Simulation summary

Crystal  Space group  Theory  Formation energy [eV/atom]
NaVSi2O6  C2/c  HSE06+D3  -2.8
orthopyroxene-type MnGeO3  -  PBEsol  -1.5